With ωB97M-V//ωB97X-D3(BJ), we obtain for the gas-phase dissociative electron attachment e⁻ + TiCl3(OEt) → TiCl3⁻ + OEt (remark: not checked against measurements; a structure keeps a stray imaginary mode) a thermodynamic threshold (T = 0 K) of 1.65 eV. With PBEsol, we obtain for Si randomly substituted for Mo in Mo5Si3 in I4/mcm, no. 140 (6.2 per 100 lattice sites, or 10% of the Mo sites) a typical nearest-neighbor distance d(Si–Si) of 2.45 Å, a typical nearest-neighbor distance from Si to Mo of 2.51 Å and a typical nearest-neighbor distance d(Mo–Mo) of 2.72 Å. With HSE06-D3(BJ)//r2SCAN+rVV10, we obtain for the reaction [C4H9S]* + HfCl4 → Cl* + [C4H9S]HfCl3 at a full inhibitor layer of butanethiol (bound by BuSH + OH* → C4H9S* + H2O; 4.1 per nm²) on Mo native oxide, modeled as a-MoO3 with 4.1 OH/nm² (1.46 nm² cell) (remark: not checked against measurements; from a constrained structure, not a true saddle; one patch of a glass that a learned potential made; the products lie above the transition state) a TS energy relative to separated reactants of 1.13 eV. With LAK + defect scattering theory, we obtain for Al vacancy in Al4Ca in I4/mmm (the 4e Al site) (remark: not checked against measurements) a Tr(Δρ_0)/(3c) (c → 0) of 18.3 μΩ cm per at.%. Calculations on charge-compensated La/Ti co-doped polar orthorhombic Hf0.5Zr0.5O2 (Pca2_1) with La on 6.25% and Ti on 3.12% of cation sites and vacancies on 1.56% of O sites (stress-free, one quasi-random Zr15Hf14La2TiO63 cell) with PBEsol (remark: not checked against measurements) yield a VRH bulk modulus of 193 GPa and a VRH shear modulus of 93 GPa. With LDA, we obtain for the polar Pca2₁ phase of Hf0.5Zr0.5O2 with 3.12 cat.% Ca and compensating vacancies on 1.56% of O sites ((111) film at -1% biaxial strain, one quasi-random Zr16Hf15CaO63 cell, single domain, axis 1 the long one and 3 along the polarization as counted from fluorite) (remark: not checked against measurements) a stiffness matrix element C44 of 87 GPa, a stiffness matrix element C55 of 91 GPa and a stiffness matrix element C66 of 127 GPa. Calculations on the gas-phase reaction TeH(NCO) → TeH + NCO with a collision-limit estimate on ωB97M-V//PBE0-D3(BJ) (remark: not checked against measurements; spin-orbit coupling is treated only roughly) yield a log10 of an upper bound on the high-pressure rate constant in s⁻¹ at 200 °C of -8.8, a log10 of an upper bound on the high-pressure rate constant in s⁻¹ at 300 °C of -4.3 and a log10 of an upper bound on the high-pressure rate constant in s⁻¹ at 400 °C of -1.2. With r2SCAN+rVV10, we obtain for perovskite BaTiO3 with 2 Al for Ti and 1 O vacancy in 8 formula units (lowest arrangement found, stress-free, space group P4mm, pseudocubic axes a ≤ b ≤ c) (remark: not checked against measurements; includes local shifts around the defects) a mean polar off-centring of titanium along the a axis of 0.000 Å, a mean Ti polar displacement along the b axis of 0.000 Å and a mean Ti polar displacement along the c axis of 0.152 Å. Calculations on an isolated pair of neutral Ag and W atoms (lowest electronic state found, relative to the separate atoms) with scalar-relativistic LDA (remark: not checked against measurements) yield a two-body interaction energy at 0.4 Å separation of 7781.0 eV, a two-body interaction energy at 0.45 Å separation of 5371.1 eV, a two-body interaction energy at 0.5 Å separation of 3795.3 eV, a two-body interaction energy at 0.6 Å separation of 2046.1 eV, a two-body interaction energy at 0.7 Å separation of 1168.1 eV and a two-body interaction energy at 0.8 Å separation of 679.6 eV. Calculations on one H2 molecule on free-standing monolayer 1H-WSe2 with two Se vacancies, one in each face and as close as they can be with RPBE-D3(0) on r2SCAN+rVV10 geometries (remark: r2SCAN+rVV10 missed its lab check on the few such cases measured; one such state, which may not be the lowest) yield an energy relative to the free gas (dissociated and chemisorbed) of -0.26 eV. With ωB97X-D3(BJ), we obtain for gaseous PH(NH2)⁻ (singlet, anion of: amidohydridophosphorus) a central atom–ligand distance d(P–H) of 1.446 Å, a P–N distance of 1.798 Å and a θ(H–P–N) of 100 deg. With PBEsol, we obtain for the step along [010] on the (100) surface of Ir in Fm-3m (unreconstructed, one layer high, from the vicinal (701) surface with terraces 13.4 Å wide, for the Ir atom with 6 neighbours within 3.25 Å) an outward displacement from the bulk position normal to the vicinal surface of -0.17 Å, a mean signed deviation of bond lengths from their bulk values of -3.4 % and a centroid of the occupied d-projected DOS with respect to E_F of -2.72 eV. With r2SCAN+rVV10, we obtain for an O atom (in ClMoO2; bonded to Mo, and to Ga of the surface) of reacted MoO2Cl2 (split into ClMoO2 (on Ga and O) and Cl (on Zn)) on bare amorphous InGaZnO4 (coverage 0.86 per nm²) (remark: one small patch, and a learned potential made the glass; other products may be lower) a r(O-Mo) of 1.78 Å, an oxygen–gallium bond distance to the surface of 1.89 Å and a vertical position with respect to the top non-H surface atom prior to adsorption of -0.3 Å. Calculations on the (101) RhSi surface in Pnma, no. 62 (outer planes as cut: Si/Si/Si/Rh2 at depths of 0.0/1.1/1.6/1.8 Å, axes: 5.6 × 3.1 × 6.4 Å) with rev-vdW-DF2 (remark: not checked against measurements) yield a work function Φ of 5.13 eV. With r²SCAN, we obtain for a vacancy of O next to a vacancy of O in monoclinic HfO2 in P21/c (in its lowest form at each charge) (remark: its two charges lie on unlike sites or axes; not checked against measurements) an acceptor ionization energy (0/−) of 4.07 eV, a linear pressure coefficient of ε(0/-1) − E_VBM of 5 meV/GPa and a ∂(E_CBM − ε(0/-1))/∂P of 1 meV/GPa. With ωB97M-V/SMD//B3LYP-D4, we obtain for Si–O bond cleavage in Si(OSiH3)2(OH)-OSiH3 (a cluster model of SiO2) by F⁻ in aqueous solution (3 further explicit waters, etchant at 1 mol/L, associative path) (remark: this method missed its lab check) an electronic energy of the reactant complex relative to the isolated reactants of -55.2 kJ/mol, a relative electronic energy of TS1 (Si–F bond forming, separated reactants = 0) of -49.2 kJ/mol, an E_elec rel. to isolated reactants (INT, adduct) of -62.1 kJ/mol, a ΔE(TS2, Si–O cleavage) relative to separated reactants of -10.1 kJ/mol and an electronic energy of the post-reactive complex measured from the reactants at infinite separation of -41.6 kJ/mol.